First-principles data

Crystal  Space group  System  Method  Remark  Result  expt.
elemental silicon-II  -  (001)-oriented surface, 6.6 Å thin film  SCC-DFTB (tight binding)  -  surface energy σ 0.91 J/m^2  Si (Fd-3m): surface energy = 1.23 J/m² ({111} implied)
SnGe  F-43m  (110) surface, 10.8 Å film, hydrogen-capped  r²SCAN  doubtful: it includes the strain energy of another functional's geometry  E_surf with the bulk solid and H₂ molecules as reference states 0.441 J/m^2  -
MgCeLuGe2  Cmmm  Si substituting for Ge (next to 4 Ce, 1 Ge, 2 Lu and 2 Mg), 12.5% Si  PBEsol  doubtful  D(E) averaged from about 0.4 eV below to about 0.4 eV above EF 1.282 states/eV per atom; spin polarization near the Fermi level 40.43 %  -
thortveitite-type indium pyrosilicate  -  (110)-oriented surface, 15.7 Å thin film  PBE  -  E_vac − E_CBM 5.11 eV  -
Cd₃ZnTe₃Se  R3m  -  Stillinger-Weber (force field)  -  transverse sound velocity vt of the polycrystalline aggregate 1.952 km/s; Debye temperature ΘD from the average sound velocity 206.9 K  -
ordered W₀.₇₅Mo₀.₂₅  Cmmm  (010)-oriented surface, 4.5 Å thin film  WC  doubtful: it includes the strain energy of another functional's geometry  surface energy σ 3.36 J/m^2  -
beta-Si3N4  P63/m  neutral N vacancy (site 1 of 2), 42-atom cell  PBE+D3  -  M_tot per cell 1 Bohr magnetons; maximum site-projected spin moment 0.270 Bohr magnetons  -
Hf₅C₂N₃  R3̄m  Si dopant on a C site (SiC), 16.7% Si substitution  PBE  -  cell length a 3.283 Å; length of lattice vector c 40.04 Å; average nearest-neighbor distance at the 6-coordinate dopant site 2.476 Å; ΔV_atom/V_atom 3.492 %  -
LiIrGa₂  Fm3̄m  -  optB86b-vdW  doubtful: it includes the strain energy of another functional's geometry  formation energy -0.49 eV atom⁻¹  -
reidite (ZrSiO4)  I41/a  N substituting for O, 12.5% N  PBEsol  -  M_tot per cell 1 Bohr magnetons; maximum site-projected spin moment 0.488 Bohr magnetons  -
CdHgZn₆S₈  P3m1  neutral S vacancy (VS) (site 4 of 8), 48-atom host supercell  HSE06@PBE  -  computed width of the largest electronic gap close to EF 1.818 eV; computed highest occupied to lowest unoccupied eigenvalue gap 1.818 eV  -
YGaAl₄N₆  Cm  neutral interstitial N (Nᵢ), vs. pure elements, 36 atoms/cell  PBE  doubtful: it includes the strain energy of another functional's geometry  formation energy 3.44 eV  -
baddeleyite-type hafnium dioxide  -  (001)-oriented surface, 5.2 Å thin film  PBE  doubtful: the cells may differ in a second way, such as a distortion that only some of them made, so their differences needn't come from the stated change  E_vac − E_CBM 2.72 eV  HfO2 (phase not stated): electron affinity = 2.7 eV
wurtzite InN  P63mc  -  PBE+D3(BJ)  doubtful: it includes the strain energy of another functional's geometry  formation energy 0.00 eV atom⁻¹  formation enthalpy = -0.104 eV/atom (298 K)
Pt3Pd2Ni3Si4  Pm  As substituting for Si (next to 2 Ni, 1 Pd and 4 Pt), 1 in 8  r²SCAN  doubtful: the average over energy may be far from the value at the Fermi level itself, and can even change the other way  D(E) averaged from about 0.4 eV below to about 0.4 eV above EF 0.208 states/eV per atom  -
HfMoCN  P3  neutral Mo-on-Hf antisite defect (MoHf) (3-fold site), vs. pure elements, 36 atoms/cell  MACE-MPA-0 (machine-learned potential)  -  formation energy 2.24 eV  -
TaVC  P3m1  -  WC  -  D(E) averaged from about 0.4 eV below to about 0.4 eV above EF 0.502 states/eV per atom  -
SrHfRu₄Si₄  C2/m  -  PBEsol  -  bulk modulus 165 GPa  -
ordered W₀.₅Mo₀.₅Si₂  I4₁/amd  -  MACE-MPA-0 (machine-learned potential)  without LO-TO splitting  highest-frequency Γ mode without LO–TO splitting 403 cm⁻¹  -
ordered FeTe₀.₅Se₀.₅  R3̄m  (112̄0)-oriented surface, 5.5 Å thin film  PBEsol  doubtful  E_vac − EF 4.48 eV  -
NiPtPdAu  Cm  -  MACE-MPA-0 (machine-learned potential)  -  Voigt–Reuss–Hill shear modulus 45.94 GPa; Hill-averaged Young's modulus 126.2 GPa; highest Gamma-point phonon wavenumber of the calculated cell 203.2 cm⁻¹; Pt₂PdAu–Ni₂PdAu mixing energy (Pmm2 endmembers as reference) -22.49 meV/atom  -
scandium dodecaboride  Fm3̄m  (001)-oriented surface, 3.7 Å thin film  PW91  doubtful: it includes the strain energy of another functional's geometry  surface energy σ 3.69 J/m^2  -
L12 Fe₃Pt  -  (111)-oriented surface, 8.5 Å thin film  LDA (VWN)  doubtful  spin polarization near the Fermi level -42.52 %  -
fluorite-type CoSi2  Fm-3m  neutral Si-on-Co antisite, 24-atom cell, Si-rich  revPBE  doubtful: it includes the strain energy of another functional's geometry  formation energy 1.57 eV  -